First-principles data

We ran r²SCAN on Pd5Ag in P4/mmm and found that its density of states within about 0.4 eV of the Fermi level is 1.323 states/eV per atom.

When Cd5InHg2Zn4S12 in Cm (dopants on nearby sites) is calculated with HSE06 (remark: doubtful: it includes the strain energy of another functional's geometry), the interaction energy of the pair (negative for attraction) is 0.331 eV.

We ran SevenNet-0 (machine-learned potential) on Pd3Te3Se in Cm (remark: doubtful: it relaxed to a cell whose proportions differ from the given one's by over 8%) and found that its volume is 22.8 Å³/atom.

We ran r²SCAN on Ga5NP4 in Imm2 and found that its volume is 18.2 Å³/atom.

We ran HSE06 on a Ge_Ta center in NaBa3TaO6 in R-3c (sublattice concentration 1/4) and found that its substitution energy is 7.77 eV.

We ran HSE06 on the (11-20) surface of NaTl2CrCl6 in P-3m1 (13.8 Å film) and found that its mean distance to the nearest neighbour is 2.550 Å, its distance between the film's outermost nuclei is 13.68 Å and its shortest distance between two atoms is 2.324 Å.

We ran r²SCAN on a Ru_Rh center in Rh2CuSi in Fm-3m (sublattice concentration 1/16) and found that its substitution energy is 0.71 eV.

We ran r²SCAN on an Ag_Pd center in CaPd2Zn2 in P4/mbm (sublattice concentration 1/12) and found that its substitution energy is 1.24 eV.

When a Sc_Zr center (7-fold site) in Zr5InPb3 in P6_3/mcm (sublattice concentration 1/20) is calculated with TM (remark: doubtful: it includes the strain energy of another functional's geometry), the substitution energy is -0.11 eV.

We ran GGA-PBEsol on CoPtSe4 in P2/m (remark: doubtful: it includes the strain energy of another functional's geometry) and found that its formation energy is -0.38 eV/atom.

When a neutral Ge-on-Sn antisite in SnGe6Si in Amm2 (32-atom cell, from the pure elements) is calculated with vdW-DF (remark: doubtful: it includes the strain energy of another functional's geometry), the formation energy is -0.74 eV.

When an O_i[0] center in Ta2W3MoN6 in Cm (vs. pure elements, 36 atoms/cell) is calculated with r2SCAN+D3(BJ) (remark: doubtful: it includes the strain energy of another functional's geometry), the formation energy is 3.44 eV.

We ran HSE06 on a (010)-oriented surface of Hg2Zn3Se3Te2 in Cm (6.3 Å slab) and found that its mean distance to the nearest neighbour is 2.511 Å, its distance between the film's outermost nuclei is 4.945 Å and its shortest distance between two atoms is 2.399 Å.

We ran r²SCAN on a V_N[0] center (site 1 of 2) in In8N3As5 in I-4m2 (supercell of 32 atoms) and found that its density of states within about 0.4 eV of the Fermi level is 0.234 states/eV per atom.

When a sheet of HfZr2STe5 in Cm (1 layer) is calculated with r2SCAN+rVV10, the density of states within about 0.2 eV of the Fermi level is 0.198 states/eV per atom.

When a Cl_S center (site 3 of 3) in MgLa3AlS7 in P6_3 (sublattice concentration 1/14) is calculated with optB88-vdW (remark: doubtful: it includes the strain energy of another functional's geometry), the substitution energy is 0.67 eV.

When a V_O[0] center (site 3 of 4) in NaNpCO5 in Pmn2_1 (vs. pure elements, 32 atoms/cell) is calculated with GGA-PBEsol, the formation energy is 5.13 eV.

We ran r²SCAN on a (100) film of La2Rh2Pd (about 9 Å thick (on the ordered crystal's own axes)) and found that its density of states within about 0.2 eV of the Fermi level is 0.596 states/eV per atom.

When a V_Cd[0] center in CdZn3S3Se in P3m1 (vs. pure elements, 32 atoms/cell) is calculated with LDA (remark: doubtful: it includes the strain energy of another functional's geometry), the formation energy is 3.84 eV.

When TaSi3Ge4 in P-43m is calculated with SCAN, the density of states within about 0.4 eV of the Fermi level is 0.476 states/eV per atom.

When a neutral Se vacancy (site 5 of 5) in NbW3S3Se5 in Cm (24-atom cell, from the pure elements) is calculated with r2SCAN+D3(BJ), the formation energy is 2.75 eV.

When a (110)-oriented surface of Co2PtPd in P4/mmm (7.5 Å slab) is calculated with r²SCAN, the net magnetic moment is 1.22 μB/atom.

When a neutral F vacancy in RbHgGaF6 in P312 (27-atom cell) is calculated with r²SCAN (remark: doubtful: the result may have an error that comes from the set-up or the analysis), the mean outward shift of the defect site's first shell of neighbours is 0.375 Å.

We ran r²SCAN on the (11-20) surface of MgBe2P2 in P-3m1 (5.4 Å film) and found that its electron affinity is 4.39 eV.

When a neutral Ag vacancy in L11 PdAg in R-3m (32-atom cell, Pd-rich) is calculated with SG4 (remark: doubtful: it includes the strain energy of another functional's geometry), the formation energy is 1.49 eV.

When a Zn_Cu center in stannite-type Cu2HgGeS4 (sublattice concentration 1/8) is calculated with r²SCAN, the lattice constant a is 5.578 Å, the lattice constant c is 10.41 Å, the mean distance from the doped site to its 4 nearest neighbours is 2.357 Å and the change in volume per atom is 1.768 %.

When a Mo_Sb center in Cu3SbSe4 in I-42m (sublattice concentration 1/4) is calculated with r²SCAN, the substitution energy is -0.17 eV.

We ran r²SCAN on an Au_La[0] center in La2Pd3AuSb4 in P-4m2 (vs. pure elements, 30 atoms/cell) (remark: doubtful: the cell's symmetry or starting geometry may have kept it from a lower structure) and found that its formation energy is 4.62 eV.

When a Sn_In[0] center (site 6 of 6) in Ag2In6Sn in Cm (vs. pure elements, 27 atoms/cell) is calculated with mBEEF (remark: doubtful: it includes the strain energy of another functional's geometry), the formation energy is 0.13 eV.

We ran GGA-PBEsol on CsRbNaYCl6 in F-43m (remark: doubtful: the cell and its end members may not have kept one structure) and found that its energy of mixing from Cs2NaYCl6 and Rb2NaYCl6 in the Fm-3m structure is 0.310 meV/atom.

We ran r²SCAN on CaTaGe in P4/nmm and found that its formation energy is -0.49 eV/atom.

We ran r²SCAN on a (10-11)-oriented surface of Ta6Nb in R-3 (8.2 Å slab) and found that its mean distance to the nearest neighbour is 2.723 Å, its distance between the film's outermost nuclei is 7.292 Å and its shortest distance between two atoms is 2.646 Å.